According to ωB97M-V/SMD//B3LYP-D4 with 12 explicit outer waters plus a DLPNO-CCSD(T) correction found without them, [NbO(H2PO4)(OH)2(H2O)2] = [NbO(HPO4)(OH)2(H2O)]⁻ + H2O + H⁺ in water (ligand, in any protonation state: phosphate) (remark: the same calculation in ωB97M-V/SMD missed its lab check; the method's mean absolute error on like measurements is 1.9 log units) has a pK_a at 25 °C of 6.2.
At the a mean-field microkinetic model on rev-vdW-DF2 (worse than guessing on published processes) level, thermal ALD of Mo on Mo(110) from MoCp(CO)2(NO), then O2, then H2 (doses: 10 Pa for 2 s then 100 Pa for 10 s then 100 Pa for 10 s, with 5 s purges) (remark: this model missed its lab check; the model has no sink for the precursor's carbon, so any that stays limits growth; saturation is unsure, as dense layers rebuild the surface; rests on which adsorbates are assumed to crowd each other; the precursor may go on decomposing, so the real window may end far lower; the film may be impure; by-products leave only because the model's crowding weakens their binding) shows a bottom of the ALD process temperature window, scan of 50–400 °C of 325 °C.
At the r2SCAN-D4/SMD//B3LYP-D4 level, Ge-Si bond breaking by F⁻(aq) in SiGe modeled as a Ge(SiH3)(OH)2-SiH3 cluster (6 further explicit waters, etchant at 1 mol/L, direct path with no adduct) (remark: this method missed its lab check) shows a Gibbs energy change ΔG for forming the prereaction complex from the separated reactants at 25 °C of -3.5 kJ/mol, a relative Gibbs free energy of TS1 (Ge-F bond making, Ge-Si bond breaking, 25 °C, separated reactants = 0) of 120.4 kJ/mol, a ΔG(INT) relative to isolated reactants (bond cleaved, new group on central atom, T = 25 °C) of 104.8 kJ/mol, a ΔG of TS2 vs. separated reactants (H transfer, 25 °C) of 96.6 kJ/mol and a G(product complex) − G(separated reactants) at 25 °C of 9.5 kJ/mol.
At the r2SCAN level, the recoil ejection of SiCl from the surface of Si0.5Ge0.5(100)-(2×1):Cl surface with one Cl bonded to each dimer atom (kick along the outward normal to the group SiCl as a whole, which has 1 Si-Si and 2 Si-Ge bonds to the surface and whose Si lies 2.05 Å below the highest atom, 1.22 nm² cell at 0 K) (remark: Bader's method divides the host's own bonds unreliably) shows a Bader charge on the kicked Si atom before the kick of 0.90 e, an average QTAIM charge of the Ge atoms directly bonded to it before the impulse of 0.10 e and an average QTAIM charge of the Si atoms directly bonded to it before the impulse of 0.09 e.
At the r2SCAN+rVV10 on rescaled rev-vdW-DF2 geometries level, B in place of one N atom in the top plane of the TiN(100) surface (remark: the same calculation in rev-vdW-DF2 missed its lab check on pure metals) shows a substitution energy (B taken from gaseous BH3 minus 3/2 H2, N returned to gaseous NH3 minus 3/2 H2) of 0.68 eV and a segregation energy relative to the equivalent site 4.3 Å below the surface (negative if this site is favored) of -0.05 eV.
According to rev-vdW-DF2, the reaction Al(CH3CH(CH2)CH3)2(CH2CHCH2)* → Al(CH3CH(CH2)CH3)(CH2CHCH2)* + CH3CH(CH2)CH3* on Al/Co-terminated CoAl(110) (remark: this method puts whole depositions too far uphill; a bond is so stretched that an adsorbate may be little more than its pieces; the program warned about an electronic state) has a reaction energy for separately adsorbed reactants and products of -0.31 eV.
At the r2SCAN+rVV10 on rescaled rev-vdW-DF2 geometries level, a single chlorine atom substituted into the rhodium lattice 4.3 Å beneath the (111) face (remark: the same calculation in rev-vdW-DF2 missed its lab check on pure metals; the slab may have a lower magnetic state) shows an E_f(Cl_Rh) vs. HCl(g) − 0.5 H2(g) and solid Rh of 3.64 eV.
According to r2SCAN, an O atom (neighbours Zn at 1.89 Å (which has 3 O), Zn at 1.98 Å (4 O), Zn at 2.06 Å (4 O), Zn at 2.17 Å (3 O); 3.3 Å from the defect) at an O vacancy holding one H (charge -1; as H on metal; the missing O was bonded to 4 Zn; nearest metals Zn at 1.7 Å, Zn at 2.1 Å, Zn at 2.2 Å, Zn at 2.7 Å and Ga at 3.1 Å) in a-GaZnO (Ga:Zn = 1:5) (remark: such values missed their lab check; a learned potential made the glass; it may ionize in a larger cell; metals trap two of the electrons, and in HSE06 such forms are almost never as stable as charge +1) has a ¹⁷O quadrupolar coupling constant C_Q of 1.79 MHz and an asymmetry parameter η of the electric field gradient tensor of 0.38.